G0W0@ωB97X-D3(BJ)//ωB97X-D3(BJ) gives gaseous IrH(chd) (name: (1,3-cyclohexadiene)hydridoiridium) (remark: not checked against measurements) an electron binding energy of occupied level 13, numbered downward from the highest with degenerate levels taken together of 15.8 eV, an electron binding energy of occupied level 14, numbered downward from the highest with degenerate levels taken together of 16.8 eV, an electron binding energy of occupied level 15, numbered downward from the highest with degenerate levels taken together of 17.6 eV, an electron binding energy of occupied level 16, numbered downward from the highest with degenerate levels taken together of 20.0 eV, an electron binding energy of occupied level 17, numbered downward from the highest with degenerate levels taken together of 23.5 eV and an electron binding energy of occupied level 18, numbered downward from the highest with degenerate levels taken together of 24.1 eV.